DFT results

vacancy left by removing one Al atom from the Al/Zr-terminated (111) surface of CrB-type ZrAl, bulk-terminated, minimum-surface-energy termination by PBEsol (remark: the same calculation in r2SCAN missed its lab check on pure metals' adatoms; the path runs obliquely to this direction) => migration energy barrier in the [10$\bar{1}$] direction 1.64 eV, total activation energy of diffusion (E$_{form}$ + E$_{mig}$) in the [10$\bar{1}$] direction, stoichiometric crystal at 300 °C 2.44 eV, E$_{m⊥}$, migration barrier perpendicular to the [10$\bar{1}$] direction 1.64 eV, sum of formation and migration energies for diffusion across [10$\bar{1}$], stoichiometric composition at 300 °C 2.44 eV
Mo (molybdenum) [Im$\bar{3}$m, No. 229], vacancy-mediated Ni diffusion, substitutional on the Mo site, paired with V_Mo by r²SCAN (remark: not checked against measurements) => barrier to long-range 3D migration 1.23 eV, E$_{saddle}$,max (solute hops) − E$_{min}$ (solute–vacancy pair) 0.76 eV, solute–vacancy binding energy (positive = attractive) 0.30 eV
Si (elemental silicon), diffusion of the $\mathrm{In_{Si}}$-$\mathrm{V_{Si}}$ complex, path: the lowest for long-range travel, charge 0 by r²SCAN => diffusion energy barrier 2.30 eV
adsorbed Cu atom on fcc-Cu(100), bulk-truncated surface by r²SCAN (remark: this method missed its lab check) => migration energy E$_{m}$ 0.61 eV, activation energy of diffusion, formation plus migration 1.29 eV
WSi$_{2}$ (tungsten silicide) [I4/mmm, No. 139], vacancy-mediated Sn diffusion, substitutional on the Si site, paired with V_Si by r²SCAN (remark: not checked against measurements; activation energies built on it missed their lab check) => migration energy in the (001) plane 0.91 eV, upper bound on the migration barrier for three-dimensional diffusion 1.82 eV, E$_{saddle}$,max (solute hops) − E$_{min}$ (solute–vacancy pair) 0.63 eV
single Al vacancy on Al$_{3}$Nb(101) (D0_22 phase, Al termination), bulk-terminated, minimum-surface-energy termination by RPBE (remark: the same calculation in r2SCAN missed its lab check on pure metals' adatoms; this ideal face wouldn't be stable in equilibrium) => migration energy barrier in the [010] direction 0.67 eV, E$_{m⊥}$, migration barrier perpendicular to the [010] direction 0.76 eV
TiAlN$_{2}$ [I4$_{1}$/amd, No. 141], Ru diffusing interstitially, atomically ordered alloy by r²SCAN (remark: not checked against measurements) => activation energy for migration in the [100] direction 1.56 eV, barrier to long-range 3D migration 1.75 eV, transition-state solution energy of Ru, highest saddle, vs. elemental bulk Ru 10.83 eV
Ni$_{2}$Si (dinickel silicide) [Pnma, No. 62], Si interstitial ($\mathrm{Si_{i}}$) by PBEsol (remark: the same calculation in r2SCAN missed its lab check on diffusion in compounds; its lowest form is Si on Ni's site plus Ni interstitial) => activation energy for migration along [001] 0.95 eV, Q∥c (formation plus migration), stoichiometric crystal at 300 °C 5.14 eV, energy of the saddle point for c-axis diffusion above the unreconstructed defect configuration 0.36 eV
Pd$_{2}$Si (dipalladium silicide) [P$\bar{6}$2m, No. 189], Si interstitial ($\mathrm{Si_{i}}$) by RPBE (remark: the same calculation in r2SCAN missed its lab check on diffusion in compounds; the crystal distorts easily, so it may depend on the cell) => activation energy for migration along [001] 0.00 eV, Q∥c (formation plus migration), stoichiometric crystal at 300 °C 0.47 eV
Al$_{3}$V (vanadium trialuminide) [I4/mmm, No. 139], Al interstitial ($\mathrm{Al_{i}}$), Strukturbericht D0_22 by PBEsol (remark: the same calculation in r2SCAN missed its lab check on diffusion in compounds; a lower path may exist) => activation energy for migration along [001] 0.99 eV, Q∥c (formation plus migration), stoichiometric crystal at 300 °C 5.98 eV, diffusion barrier along [001] with the lowest metastable state along the pathway as the energy zero 0.48 eV
W atom adsorbed on the (321) surface of bcc W, bulk-truncated surface by RPBE (remark: the same calculation in r2SCAN missed its lab check; a lower path may exist) => E$_{m⊥}$, migration barrier perpendicular to the [$\bar{1}$11] direction 2.14 eV, E$_{a}$ (E$_{f}$ + E$_{m}$) for diffusion across [$\bar{1}$11] 2.87 eV
Ge (germanium), Cr diffusing interstitially, path: the lowest for long-range travel, charge +1 by HSE06 => diffusion energy barrier 0.44 eV
hexagonal lanthanum(III) oxide [P$\bar{3}$m1, No. 164], P diffusing interstitially, path: the lowest for long-range travel within one plane, charge -1 by PBEsol (remark: not checked against measurements) => diffusion energy barrier 0.98 eV, pressure derivative of the migration barrier, dE_m/dP 0.9 Å3, strain derivative of the migration barrier for biaxial strain in the (001) plane (tensile positive) 143 meV/%, lower limit over orientations of the slope of hopping barrier versus tensile strain, uniaxial loading along [100] -22 meV/%, highest change in migration barrier per unit tensile strain over all orientations, uniaxial stress along [100] 128 meV/%
TaN (tantalum mononitride) [P$\bar{6}$m2, No. 187], Ta vacancy migration, native-atom diffusion, not impurity diffusion by r²SCAN (remark: not checked against measurements; activation energies built on it missed their lab check) => barrier to long-range 3D migration 3.87 eV
anatase TiO2 [I41/amd], Si migration by the vacancy mechanism, path: the lowest for long-range travel along one line, on Ti's site, paired with a vacancy of Ti, charge -4 by PBEsol (remark: not checked against measurements) => diffusion energy barrier 2.17 eV
AlN (aluminium nitride), Ru diffusing interstitially, path: the lowest for long-range travel within one plane, charge +2 by r²SCAN (remark: not checked against measurements) => diffusion energy barrier 3.18 eV
the Ir adatom on fcc Ir(331), in a larger cell of 180 sites, ideal cut by PBEsol (remark: the same calculation in r2SCAN missed its lab check) => migration energy barrier in the [$\bar{1}$10] direction 1.12 eV, E$_{m⊥}$, migration barrier perpendicular to the [$\bar{1}$10] direction 1.70 eV
TiAl$_{3}$ (titanium trialuminide) [I4/mmm, No. 139], vacancy-mediated Pd diffusion, substitutional on the Al site, paired with V_Al by PBEsol on r2SCAN geometries (remark: not checked against measurements; activation energies built on it missed their lab check) => migration energy in the (001) plane 1.38 eV, upper bound on the migration barrier for three-dimensional diffusion 1.57 eV, E$_{saddle}$,max (solute hops) − E$_{min}$ (solute–vacancy pair) 1.38 eV
the Si vacancy on Ca-terminated CrB-type CaSi(010), ideal cut, lowest-energy termination by RPBE (remark: the same calculation in r2SCAN missed its lab check on pure metals' adatoms; uses lower magnetic states in which it wasn't relaxed) => migration energy barrier in the [001] direction 1.83 eV, total activation energy of diffusion (E$_{form}$ + E$_{mig}$) in the [001] direction, stoichiometric crystal at 300 °C 2.85 eV, E$_{m⊥}$, migration barrier perpendicular to the [001] direction 2.83 eV, sum of formation and migration energies for diffusion across [001], stoichiometric composition at 300 °C 3.85 eV
Si$_{2}$N$_{2}$O (disilicon dinitride oxide) [Cmc2$_{1}$, No. 36], Li diffusing interstitially, path: the lowest for long-range travel along one line, charge +1 by PBEsol (remark: not checked against measurements) => diffusion energy barrier 0.15 eV, pressure derivative of the migration barrier, dE_m/dP 6.0 Å3, strain derivative of the migration barrier for biaxial strain in the (001) plane (tensile positive) -69 meV/%, change in migration barrier per unit tensile strain, uniaxial stress along [100] 7 meV/%
the Ru vacancy on Al-terminated Os2Al3-type Ru2Al3(001), ideal cut, lowest-energy termination by PBEsol (remark: the same calculation in r2SCAN missed its lab check on pure metals' adatoms; uses lower magnetic states in which it wasn't relaxed) => migration energy E$_{m}$ 3.07 eV, sum of formation and migration energies for diffusion, stoichiometric composition at 300 °C 4.62 eV
Al_ad on Al/Ru-terminated RuAl(110) (CsCl type), bulk-truncated surface by PBEsol (remark: the same calculation in r2SCAN missed its lab check on pure metals' adatoms; uses lower magnetic states in which it wasn't relaxed) => migration energy barrier in the [001] direction 0.86 eV, total activation energy of diffusion (E$_{form}$ + E$_{mig}$) in the [001] direction, stoichiometric crystal at 300 °C 1.19 eV, E$_{m⊥}$, migration barrier perpendicular to the [001] direction 1.00 eV, sum of formation and migration energies for diffusion across [001], stoichiometric composition at 300 °C 1.32 eV
NbSi$_{2}$ (niobium disilicide) [P6$_{2}$22, No. 180], V_Nb-V_Si divacancy by PBEsol (remark: the same calculation in r2SCAN missed its lab check on diffusion in compounds; a lower path may exist) => migration barrier perpendicular to the c axis 2.36 eV, activation energy for diffusion in the basal plane (formation + migration), stoichiometric crystal at 300 °C 7.17 eV, activation energy for migration along [001] 2.36 eV, Q∥c (formation plus migration), stoichiometric crystal at 300 °C 7.17 eV
Si vacancy on Si-terminated fluorite CoSi2(111), bulk-terminated, minimum-surface-energy termination by r²SCAN (remark: this method missed its lab check on pure metals' adatoms; this ideal face wouldn't be stable in equilibrium) => migration energy E$_{m}$ 1.06 eV, sum of formation and migration energies for diffusion, stoichiometric composition at 300 °C 2.41 eV
alpha-aluminium oxide, diffusion of the $\mathrm{Ga_{Al}}$-$\mathrm{V_{Al}}$ complex, path: the lowest for long-range travel, charge -3 by PBEsol (remark: not checked against measurements) => diffusion energy barrier 2.28 eV
Al adatom on the CsCl-type OsAl(100) surface with Al termination, bulk-terminated, minimum-surface-energy termination by r²SCAN (remark: this method missed its lab check on pure metals' adatoms; uses lower magnetic states in which it wasn't relaxed) => migration energy E$_{m}$ 0.46 eV, sum of formation and migration energies for diffusion, stoichiometric composition at 300 °C 2.06 eV
ZrB2 [P6/mmm], Ni migration by the interstitial mechanism by PBEsol on r2SCAN geometries (remark: not checked against measurements) => migration energy in the (001) plane 1.54 eV, barrier to long-range 3D migration 1.88 eV, energy of the true interstitial relative to the lowest-energy configuration, in which it occupies a host site 1.26 eV, direct interstitial hopping barrier (no intermediate substitutional configuration) 0.28 eV
OsSi (osmium monosilicide) [Pm$\bar{3}$m, No. 221], Os interstitial ($\mathrm{Os_{i}}$) by RPBE (remark: the same calculation in r2SCAN missed its lab check on diffusion in compounds; a lower path may exist) => diffusion energy barrier 0.67 eV, diffusion activation energy Q, E$_{f}$ + E$_{m}$, stoichiometric composition at 300 °C 8.54 eV
ZrN [Fm-3m], Ta migration by the interstitial mechanism by optB86b-vdW on r2SCAN geometries (remark: not checked against measurements) => barrier to long-range 3D migration 1.15 eV, transition-state solution energy of Ta, highest saddle, vs. elemental bulk Ta 11.79 eV
C [Fd-3m], Zn migration by the interstitial mechanism, path: the lowest for long-range travel, charge +2 by PBEsol => diffusion energy barrier 0.62 eV
InP (indium(III) phosphide), diffusion of the $\mathrm{Al_{In}}$-$\mathrm{V_{In}}$ complex, path: the lowest for long-range travel, charge -3 by r²SCAN => diffusion energy barrier 2.17 eV
diffusion of the O vacancy along the Σ13 (510)[001] symmetric tilt grain boundary in rock-salt MgO, defect charge 0 by DD-PBE0 (remark: not checked against measurements; not relaxed in its magnetic state) => energy barrier to migration along [001] 3.46 eV, energy barrier to migration along [1$\bar{5}$0] 3.98 eV, migration barrier along the easiest direction, referenced to bulk -1.49 eV, migration barrier in the easiest direction minus the bulk's, plus the segregation energy -2.16 eV